Calculated properties

Cs1 Sb9 Sn1 Sr10 in Iba2 was studied in DFT-HSE06, where its calculated minimum direct energy gap equals 0.92 eV. Within DFT-HSE06, Ca3 Li1 Mg5 P5 S1 in P3m1 is found to have an average volume per atom of 21.1 Å3/atom. Within DFT-r2SCAN, Ca2Mg2Cu3Zn12 in R-3m is found to have an average volume per atom of 15.8 Å3/atom. B6 Y1 in Pm-3m was studied in DFT-r2SCAN, where its calculated band gap Eg equals 0.00 eV. Fe3 Ge2 Mn1 in P2_1/m was studied in DFT-r2SCAN, where its crystal density equals 7.97 g cm⁻³, its energy of cohesion equals 4.18 eV/atom and its DOS at EF equals 0.495 per eV per atom. ZrNb7 in P4/mmm was studied in DFT-r2SCAN, where its crystal density equals 8.28 g cm⁻³, its E_hull (compound itself excluded from the hull) equals 48 meV/atom, its energy of cohesion equals 6.29 eV/atom and its DOS at EF equals 1.55 per eV per atom. NaAgZn4Sc2O8 in R-3m was studied in DFT-PBEsol, where its average volume per atom equals 12.2 Å3/atom. Ca2 Pb1 in Pnma was studied in HSE06 with spin-orbit coupling, where its bandgap calculated using HSE06 with SOC equals 0.27 eV, its signed inversion gap at the HSE06 level (positive if normal, negative if inverted) equals 0.31 eV and its topological energy gap from the HSE06 hybrid functional equals 0.00 eV. Within DFT-r2SCAN, B2 C2 Sc1 in P4/mbm is found to have a total magnetic moment per atom of 0.00 Bohr magnetons per atom. Within DFT-r2SCAN, Cu2 Ga1 P3 S3 Si2 Zn1 in P3_1 is found to have a heat of formation of -0.52 eV/atom. Li2 Ni3 O8 Ti1 in P2_12_12_1 was studied in r2SCAN+U, where its bulk modulus B0 equals 137 GPa. Within r2SCAN, with independent particles, N24 Ta16 Ti1 Zr3 in P312 is found to have a film n at 248 nm of 2.78.